{"formula": "zinc-blende InP", "case": "ruthenium at an interstitial site", "xc": "DD-RSH-CAM", "distance between Ru and its nearest neighbor P in the +2 charge state [Å]": 2.46, "distance between Ru and its nearest neighbor P in the +1 charge state [Å]": 2.34, "distance between Ru and its nearest neighbor P in the 0 charge state [Å]": 2.38}
{"formula": "single Sr atom on freestanding pristine monolayer 1T-SnS2", "case": "as-landed position, N_sheet = 48 with PBC", "xc": "r²SCAN+rVV10", "highest occupied level relative to vacuum on the atom side [eV]": -4.77, "ε_LUMO relative to E_vac on the atom's side [eV]": -3.94}
{"formula": "model SiOCH: methylated a-SiO2, 2.8 Si-CH3 nm⁻², 1.4 OH nm⁻²", "case": "reaction O-H* + WCl5 → O-WCl4* + HCl, simulation cell cross-section 1.45 nm²", "xc": "rev-vdW-DF2//r²SCAN+rVV10", "remark": "r2SCAN+rVV10 missed its lab check on barriers; one patch of a glass that a learned potential made; the slab may have a lower form", "activation energy from the adsorbed state [eV]": 0.59, "transition-state energy relative to the separated reactants [eV]": -0.17}
{"formula": "hydroxylated (0001) surface of α-Al2O3, carrying 15.3 bridging OH per nm², with 0.7 HF per nm² adsorbed", "case": "1.37 nm^2 surface supercell", "xc": "r²SCAN+rVV10", "remark": "a rebuilt layer, which a real surface needn't reach; from a provisional projection", "baseline mean ICOHP per surviving Al–O back bond, prior to modification, surface Al that goes on to bond 1 added F [eV]": -4.80, "⟨ICOHP⟩ of intact Al–O backbonds, after modification, surface Al with 1 added F [eV]": -4.88}
{"formula": "orthorhombic Pca2_1 Hf0.5Zr0.5O2 with Al and Si on 12.5% and 6.25% of the cation sites and compensating V_O on 3.12% of the O sites", "case": "zero external stress, one Hf13Zr13Al4Si2O62 SQS supercell, one domain, index 1 for the long axis and 3 for the polar axis, pointing along P relative to fluorite", "xc": "DFT-HSE06", "remark": "not checked against measurements; the polar phase is strongly distorted", "C11 [GPa]": 223, "C22 [GPa]": 325, "C33 [GPa]": 348, "C23 [GPa]": 120, "C13 [GPa]": 69, "C12 [GPa]": 91}
{"formula": "zinc-blende BAs", "case": "Na(i) migration, path: the lowest for long-range travel, charge +1", "xc": "DFT-PBEsol", "remark": "not checked against measurements", "lowest eigenvalue of the saddle-point elastic dipole tensor relative to the orientation-averaged ground state (positive for lattice expansion) [eV]": -8.8, "second-largest eigenvalue of the migration dipole tensor P_sad − ⟨P_gs⟩, ground state averaged over its orientations, positive sign for dilation [eV]": 8.6, "largest eigenvalue of ΔP_ij = P_ij(saddle) − ⟨P_ij(ground state)⟩ averaged over orientations (positive for lattice expansion) [eV]": 8.6}
{"formula": "amorphous InGaZnO4 of low density (5.53 g/cm³)", "case": "O atom (bonded to 2 In and 1 Ga; 2.85 Å from the defect) at interstitial H (charge -1; as H on metal; nearest metals Zn at 1.6 Å, Zn at 1.7 Å, In at 2.3 Å, Ga at 3.3 Å and Zn at 3.5 Å)", "xc": "HSE06 on r²SCAN geometries", "remark": "such values missed their lab check; a learned potential made the glass; usually not the lowest form at this charge", "nuclear quadrupole coupling constant C_Q of ¹⁷O [MHz]": 5.69}
{"formula": "V_O near an interface of Hf0.5Zr0.5O2/SiO2/Si(001)", "case": "4.7 Å into the amorphous Hf0.5Zr0.5O2 from interface 3, the second interface of SiO2 with Hf0.5Zr0.5O2, at a site bonded to 2 Hf + 1 Zr", "xc": "DFT-HSE06", "remark": "one site in one model; a metastable level; the glass itself may hold the carrier; includes a wider rearrangement of the stack; not converged with the cell's size; this method missed its lab check; includes rebonding", "total mass-weighted displacement, +1/0 [amu^½ Å]": 35.5}
{"formula": "polar Pca2₁ phase of Hf0.5Zr0.5O2 with 6.25 cat.% Te", "case": "zero stress, one Hf15Zr15Te2O64 special quasirandom structure (SQS)", "xc": "r²SCAN+rVV10", "effective coordination number of Te": 4.5, "average bond length of Te [Å]": 2.059, "effective coordination number of Hf": 6.8, "average bond length of Hf [Å]": 2.135, "effective coordination number of Zr": 6.8, "average bond length of Zr [Å]": 2.148}
{"formula": "electron-impact fragmentation of WF5Cl gas into the cation WF4Cl⁺ and the atomic anion F⁻", "xc": "B2GP-PLYP-D3(BJ)//ωB97X-D3(BJ)", "remark": "not checked against measurements", "thermochemical onset at 0 K [eV]": 10.12}
{"formula": "Ba–Lu pair (neutral atoms, isolated)", "case": "classical trajectories on the repulsive branch of the lowest potential curve found, at the stated c.m. energy", "xc": "scalar-relativistic r²SCAN", "remark": "not checked against measurements", "diffusion cross-section Q⁽¹⁾ at E = 100 eV [Å²]": 5.80, "diffusion cross-section Q⁽¹⁾ at E = 300 eV [Å²]": 3.69, "diffusion cross-section Q⁽¹⁾ at E = 1000 eV [Å²]": 2.09, "diffusion cross-section Q⁽¹⁾ at E = 3000 eV [Å²]": 1.18}
{"formula": "Si-O bond-breaking step for hydridosilsesquioxane (cluster model SiH(OH)2-OSiH3) reacting with OH⁻ in water", "case": "3 additional explicit H₂O, etchant at 1 mol L⁻¹, associative reaction path", "xc": "B3LYP-D4/C-PCM", "remark": "this method missed its lab check", "free energy difference at 25 °C between the two points that fix the ωB97M-V barrier (upper minus lower) [kJ/mol]": 59.7}
{"formula": "gaseous BH2Me⁺", "case": "doublet, cation of: methylborane", "xc": "ωB97X-D3(BJ)", "maximum spin population from Hirshfeld analysis on one lone hydrogen atom attached to the central boron atom": 0.18, "integrated Hirshfeld spin density on the methyl group": 0.54}
{"formula": "amorphous Si3N4 with 4.3 NH2 and 4.3 NH per nm²", "case": "tricarbonyl(trimethylenemethane)ruthenium adsorbed on a full inhibitor layer of butanal (bound by butanal → C4H8O*; 0.9 per nm²), 1.16 nm² cell", "xc": "r²SCAN+rVV10", "remark": "not checked against measurements; one patch of a glass that a learned potential made; the slab has a lower form", "adsorption energy for molecular (undissociated) adsorption, negative if favourable [eV]": -0.76}
{"formula": "bcc Mo Σ19 (116)[1-10] symmetric tilt grain boundary containing Ni", "case": "solute concentration at the boundary of 1 atom/0.61 nm²", "xc": "DFT-r2SCAN", "remark": "not checked against measurements", "surface segregation energy from a substitutional site in bulk Mo, solute left at its as-cleaved site (negative if bound) [eV]": -1.68}
{"formula": "substrate-free Hf0.5Zr0.5O2 film 4 cation layers thick, cut parallel to the (001) plane of the tetragonal P42/nmc crystal", "case": "2 H2O adsorbed on each side of the slab per 26 Å² cell, Hf and Zr on alternating planes, indexed to a 3.6 × 3.6 × 5.2 Å bulk cell", "xc": "HSE06 on r²SCAN+rVV10 geometries", "remark": "not checked against measurements; it may have no barrier to the lower form; sensitive to the arrangement of H; only metastable; the k-mesh can miss a band edge", "ionisation energy on the higher-vacuum-level side [eV]": 6.46, "ionization energy of the surface with the lower vacuum level [eV]": 5.87, "electron affinity χ on the side with the higher vacuum level [eV]": 1.26, "electron affinity χ at the face with the lower vacuum level [eV]": 0.67, "theoretical VBM–CBM gap (counting any surface states) [eV]": 5.20}